Computed values

formula	space group	method	remark	heat of formation [eV/atom]
tetragonal Mg3HgO4	#123	GGA-PBEsol	-	-2.03
Al2TeSSe	Cc	SevenNet-l3i5 (machine-learned potential)	-	-0.76
cubic HfCo2In	#225	HSE	doubtful	-0.40
monoclinic SnPt2S2Se4	#5	PET-OMat-S+D3(BJ) (machine-learned potential)	doubtful: it relaxed to a cell whose proportions differ from the given one's by over 8%	-0.41
monoclinic Mg2RuIn2Ga	#12	r²SCAN	-	-0.12
In2Al3P3As2	R3m	PET-OMAD-S (machine-learned potential)	-	-0.36
monoclinic YScS3	#12	optPBE-vdW	-	-2.13
tetragonal SrPdAlSi2	#119	r²SCAN	-	-0.63
orthorhombic HfSn3O8	#21	SCAN+rVV10	doubtful: it includes the strain energy of another functional's geometry	-2.34
tetragonal Ni4PtAl5	#123	r²SCAN-L	-	-0.70
rhombohedral Be2HgZnS4	#160	r²SCAN	-	-0.82
tetragonal CsRbAgCl7	#119	r²SCAN	-	-1.15
orthorhombic Cu2CdGeS2Se2	#42	SevenNet-l3i5 (machine-learned potential)	-	-0.38
monoclinic LuNbO4 (lutetium niobate)	#12	SevenNet-l3i5 (machine-learned potential)	-	-3.08
monoclinic Sr6SeTe5	#12	PET-OMAD-S (machine-learned potential)	-	-1.79
Zn3BN3	P4/mmm	AM05	-	0.04